Calculated properties

r²SCAN run on Sc2Rh12Si7 [P-3] finished: bare conduction-electron plasma energy E_p = 2.42 eV, minimum principal-axis bare plasma energy ħω_p,min = 2.18 eV, lowest plasmon energy = 20.60 eV, quasi-static Q_LSPR (−ε_1/ε_2) at 633 nm = 0.08, solar absorptance of an opaque sample = 40 %, visible light transmittance of a 10 nm film = 21 %
r²SCAN run on orthorhombic AgBiCuO4 [Imma, No. 74] finished: ΔE_f = -0.67 eV/atom